{"compound": "Re_Zr substitutional defect in amorphous Zr41Si11N48", "system": "unweighted average over sites", "method": "RPBE on r2SCAN geometries", "remark": "not checked against measurements; a learned potential made the glass; some hops don't start from their lowest state; sites were chosen for an easy hop of the host's atom", "binding energy to a neighbouring Zr vacancy (positive if they attract) [eV]": -0.17, "barrier to hop into a neighbouring Zr vacancy [eV]": 1.68, "activation energy of the vacancy hop relative to Zr's own (barrier difference less binding) [eV]": -0.32}
{"compound": "Na_Zr substitutional defect in amorphous Zr41Si11N48", "system": "unweighted average over sites", "method": "PBEsol on r2SCAN geometries", "remark": "not checked against measurements; a learned potential made the glass; some hops don't start from their lowest state; some hops differ from the host atom's; sites were chosen for an easy hop of the host's atom", "binding energy to a neighbouring Zr vacancy (positive if they attract) [eV]": -0.87}
{"compound": "Mg_Zr substitutional defect in amorphous Ni50Zr50", "system": "unweighted average over sites", "method": "r²SCAN", "remark": "not checked against measurements; a learned potential made the glass; only 2 sites gave a value; sites were chosen for an easy hop of the host's atom", "binding energy to a neighbouring Zr vacancy (positive if they attract) [eV]": -0.05, "barrier to hop into a neighbouring Zr vacancy [eV]": 0.17}